Calculated properties

## ZnSiO3 (space group C2/m)
PBE results
m_e*: 0.39 mₑ

## ordered In0.5Ga0.1Al0.4Sb (space group Pm)
PBEsol results
remark: doubtful: the gap is so narrow that the bands may be inverted
m_e*: 0.02 mₑ

## ordered Hf0.5Zr0.5O2 (space group C2/m), sheet, layer number N = 1
GLLB-SC results
remark: doubtful
m_e*: 1.62 mₑ

## SnPtS4 (space group C2/m)
MS2 results
m_e*: 0.42 mₑ

## ordered W0.5Mo0.5SSe (space group Pm)
r2SCAN+D3(BJ) results
remark: doubtful
m_e*: 0.75 mₑ

## alpha-V2O5
r2SCAN+rVV10 results
m_e*: 2.68 mₑ

## Pb8SeS3Te4 (space group R-3m)
PW91 results
m_e*: 0.13 mₑ

## BaSrZrTiO6 (space group F-43m)
PBEsol results
m_e*: 0.58 mₑ

## LaOI (space group P4/nmm), sheet, 2 layers thick
PBE+D3(BJ) results
m_e*: 0.59 mₑ

## SnPtS2Se2 (space group Pm)
GLLB-SC results
m_e*: 0.73 mₑ

## CsKPdF6 (space group F-43m)
PBEsol results
m_e*: 2.64 mₑ

## Sn2Ge2SeS2Te (space group Pm)
LDA results
remark: doubtful: the gap is so narrow that the bands may be inverted
m_e*: 0.29 mₑ